According to AM05, cubic KTaO3 (sheared by +1.2% between the [110] and [001] axes) has a calculated bandgap energy of 1.98 eV. As measured, KTaO3 (Pm-3m) has a band gap of 3.6 eV (n-type). According to r²SCAN, InGaAl4N6 in P3m1 has a calculated bandgap energy of 1.78 eV.